Calculated properties

Calculations on Te(P) in ordered InP0.4As0.6 in C2 (1 in 6) with MS0 (remark: doubtful: it includes the strain energy of another functional's geometry) yield a substitutional energy of 0.68 eV.
With vdW-DF3-opt2, we obtain for Ir(Ti) in 1T-TiS2 (1 in 9) a substitutional energy of 3.40 eV.
With HSE06, we obtain for Br(Se) in ordered SnSe0.25Te0.75 in Cmmm (1 in 4) a substitutional energy of 0.22 eV.
With HSE06, we obtain for In(Ga) (next to 6 Ga, 6 Pd and 1 Pt) in Ga4Pd3Pt in R3 (1 in 16) a substitutional energy of 0.52 eV.
Calculations on F(O) (1-fold site) in ordered Sr0.5Ca0.5SO4 in P-3m1 (1 in 24) with PBEsol yield a substitutional energy of 1.47 eV.
Calculations on As(S) in SnCdAg2S2Se2 in Fmm2 (1 in 8) with r²SCAN yield a substitutional energy of 1.52 eV.
Calculations on Ni substituting for Pt in PtN2 in Pa-3 (1 in 16) with PBEsol yield a substitutional energy of 0.15 eV.
With r2SCAN+rVV10, we obtain for W(Ge) in Bi2Ge3O9 in P63/m (1 in 6) a substitutional energy of 0.86 eV.
Calculations on Sc(Zn) (site 2 of 3) in 6H-ZnS in P63mc (1 in 18) with PBEsol yield a substitutional energy of -0.50 eV.
Calculations on Sc(Mo) in MoCaO4 in C2/c (1 in 4) with r2SCAN-L (remark: doubtful: it includes the strain energy of another functional's geometry) yield a substitutional energy of 3.88 eV.
With PET-OMAD-S (machine-learned potential), we obtain for Ga(Zn) in ZnPdIr2Sc4 in R-3m (1 in 4) a substitutional energy of -0.23 eV.
With r²SCAN, we obtain for Mo(Ta) (15-fold site) in GaTa3C in Cmcm (1 in 18) a substitutional energy of 0.74 eV.
With PBEsol, we obtain for Ag(Au) in AuBe12 in I4/mmm (1 in 4) a substitutional energy of 0.47 eV.
With LDA, we obtain for Se(S) (2-fold site) in NaH2S2O4 in C2 (1 in 8) (remark: doubtful: it includes the strain energy of another functional's geometry) a substitutional energy of 0.38 eV.
With PBEsol, we obtain for Cd substituting for Hg (site 2 of 2) in BeHg3Te4 in I-42m (1 in 12) a substitutional energy of -0.47 eV.
Calculations on Ni(Au) in L11-ordered CuAu (1 in 16) with optPBE-vdW (remark: doubtful: it includes the strain energy of another functional's geometry) yield a substitutional energy of 0.07 eV.